DFT results

Q: What does r2SCAN meta-GGA give for Si on Hf's site next to a vacancy of O in monoclinic HfO2 in P21/c (charge -2, on the O site with 3 Hf at 2.04 to 2.14 Å)?
A: The Bader charge of Hf (one atom 4.3 Å from the defect's centre) is 2.65 e and the Bader charge of O (one atom 5.2 Å from the defect's centre) is -1.29 e.